Computed values

When the band of the bend of OH bonded to Si (the highest in wavenumber of 3 such; one mode per cell) at the reacting site before the step O-H* + (O)2Hf(C5H5)(NMe2)* → (O)3Hf(C5H5)* + HNMe2 (earlier: HfCp(NMe2)3 binds at O-H and loses NMe2 as HNMe2, then the grafted group loses NMe2 as HNMe2 to another O-H) on amorphous SiO2 with a surface OH density of 4.1 nm⁻² (1.5 nm² cell) is calculated with rev-vdW-DF2 (remark: not checked against measurements; one small patch, and a learned potential made the glass), the infrared intensity (per cell, field normal to the surface) is 18 km/mol.